| Crystal | Symmetry | Theory | G-modulus [GPa] | Young's modulus E [GPa] | Poisson's ratio ν | Calculated density [g/cc] | Bulk modulus under hydrostatic loading [GPa] | AU |
|---|---|---|---|---|---|---|---|---|
| YBi2WO8 | Cmmm, #65 | r²SCAN | 53.0 | 141 | 0.34 | 7.79 | 140 | 3.0 |
| Cd2Ta2O7 | Fd-3m, #227 | r²SCAN | 93.9 | 239 | 0.27 | 8.27 | 174 | 0.02 |